| formula | system | method | remark | result |
|---|---|---|---|---|
| the reaction cyclo[C(CHCHO)CHCHCHCH]* → cyclo[C(CHCO)CHCHCHCH]* + H* on Rh(100) | - | harmonic transition-state theory on optB88-vdW//rev-vdW-DF2 | the same calculation in rev-vdW-DF2 missed its lab check on barriers | 200 °C forward rate constant, log10(k/s⁻¹) 7.8; 300 °C forward rate constant, log10(k/s⁻¹) 8.8; 400 °C forward rate constant, log10(k/s⁻¹) 9.4; log10 k_b (s⁻¹ per site, unit coverages) at 300 °C 7.6; reactive sticking coefficient at 300 °C (log10) 0.0 |
| the reaction HCOOH* → CHOH* + O* on Ru(10-15) precovered with 8.9 O per nm² | 1.35 nm² cell | harmonic transition-state theory on r2SCAN+rVV10//rev-vdW-DF2 | the same calculation in rev-vdW-DF2 missed its lab check on clean surfaces' barriers; the barrier may be too high, as the path starts above the reactants' lowest state; the layer rearranges into a higher form than its reference, and a lower one may exist; the search may have missed a lower arrangement of the layer | 200 °C forward rate constant, log10(k/s⁻¹) -6.8; 300 °C forward rate constant, log10(k/s⁻¹) -3.5; 400 °C forward rate constant, log10(k/s⁻¹) -1.1; log10 γ (reaction probability per gas-phase collision with the surface, no blocking by the layer, 300 °C) -10.5 |
| reaction Ir(CH2CHCHCH2)(Cp)* → Ir(CH2CHCHCH2)* + (Cp)* on Ir(211) precovered with 7.7 NH per nm² | lateral cell area: 1.82 nm² | harmonic transition-state theory on r2SCAN+rVV10//rev-vdW-DF2 | the same calculation in rev-vdW-DF2 missed its lab check on clean surfaces' barriers; may be too fast, as any rise to the separated fragments isn't counted | 200 °C forward rate constant, log10(k/s⁻¹) 2.2; 300 °C forward rate constant, log10(k/s⁻¹) 3.9; 400 °C forward rate constant, log10(k/s⁻¹) 5.1 |